Compound & System & Functional & Remark & Initial-state O 1s core-level binding energy shift relative to the O average in the defect-free film [eV] & O 1s BE shift (initial state only, same atom, defective minus pristine) [eV] \\
\hline
amorphous 4:1:1 indium-gallium-zinc oxide & O atom (bonded to 3 In; 2.99 Å from the defect) at an O vacancy (charge 0; the missing O was bonded to 3 In and 1 Zn; nearest metals In at 1.9 Å, In at 2.0 Å, In at 2.4 Å, Zn at 2.7 Å and Ga at 3.6 Å) & r2SCAN & not checked against measurements; a learned potential made the glass; it may ionize in a larger cell; with the core hole its sign may differ & -0.59 & 0.08 \\
amorphous InGaZnO4 (cooled at 270 K/ps) & O atom (bonded to 2 Ga and 1 Zn; 2.86 Å from the defect) at an O vacancy holding one H (charge +1; as H on metal; the missing O was bonded to 2 In and 2 Zn; nearest metals Zn at 1.8 Å, Zn at 1.8 Å, In at 2.6 Å, In at 2.7 Å and Ga at 2.8 Å) & r2SCAN & not checked against measurements; a learned potential made the glass; without the cell's charged background, about 0.2 eV higher per unit of positive charge; with the core hole its sign may differ & -0.58 & 0.00 \\
a-GaZnO (Ga:Zn = 5:1) & O atom (neighbours Ga at 1.78 Å (which has 4 O), Ga at 1.79 Å (5 O); 2.93 Å from the defect) at an O vacancy (charge 0; the missing O was bonded to 3 Ga; nearest metals Ga at 1.4 Å, Ga at 1.5 Å, Ga at 2.1 Å, Ga at 3.2 Å and Ga at 3.3 Å) & r2SCAN & not checked against measurements; a learned potential made the glass; with the core hole its sign may differ & -1.33 & -1.37 \\
a-InZnO (In:Zn = 1:3) & O atom (bonded to 2 In and 2 Zn; 2.56 Å from the defect) at an O vacancy (charge +2; the missing O was bonded to 1 In and 3 Zn; nearest metals Zn at 1.9 Å, In at 2.6 Å, Zn at 2.7 Å, Zn at 2.7 Å and Zn at 3.1 Å) & r2SCAN & not checked against measurements; a learned potential made the glass; without the cell's charged background, about 0.2 eV higher per unit of positive charge; with the core hole its sign may differ & 0.57 & 0.54 \\
amorphous In-Ga-Zn oxide (In:Ga:Zn = 1:3:6) & O atom (bonded to 1 Ga and 2 Zn; 3.20 Å from the defect) at interstitial H (charge -1; as H on metal; nearest metals Ga at 1.6 Å, Zn at 2.1 Å, In at 2.7 Å, Zn at 3.2 Å and Ga at 3.3 Å) & r2SCAN & not checked against measurements; a learned potential made the glass; usually not the lowest form at this charge; includes a lasting rearrangement of the glass; without the cell's charged background, about 0.2 eV higher per unit of positive charge; with the core hole its sign may differ & -0.42 & -0.26 \\
amorphous 2:1:1 indium-gallium-zinc oxide & O atom (bonded to 1 In, 1 Ga and 1 Zn; 1.89 Å from the defect) at interstitial H (charge +1; as a hydroxyl; nearest metals Ga at 2.4 Å, In at 2.7 Å, In at 2.8 Å, Ga at 2.9 Å and Zn at 3.0 Å) & r2SCAN & not checked against measurements; a learned potential made the glass; without the cell's charged background, about 0.2 eV higher per unit of positive charge; with the core hole its sign may differ & 0.02 & 0.30 \\
amorphous 5:1:6 indium-gallium-zinc oxide & O atom (bonded to 2 In and 2 Zn; 3.04 Å from the defect) at an O vacancy (charge 0; the missing O was bonded to 3 In and 1 Zn; nearest metals In at 1.5 Å, Zn at 1.8 Å, In at 2.3 Å, In at 2.9 Å and Zn at 3.3 Å) & r2SCAN & not checked against measurements; a learned potential made the glass; with the core hole its sign may differ & 0.32 & 0.16 \\
amorphous 2:1:2 indium-gallium-zinc oxide & O atom (of a hydroxyl; neighbours Zn at 2.03 Å (which has 5 O), Zn at 2.10 Å (4 O), In at 2.23 Å (5 O); H at 0.976 Å; 0.98 Å from the defect) at interstitial H (charge +1; as a hydroxyl; nearest metals Zn at 2.5 Å, Zn at 2.6 Å, In at 2.8 Å, Zn at 2.9 Å and Zn at 3.0 Å) & r2SCAN & not checked against measurements; a learned potential made the glass; without the cell's charged background, about 0.2 eV higher per unit of positive charge; with the core hole its sign may differ & 1.67 & 2.10 \\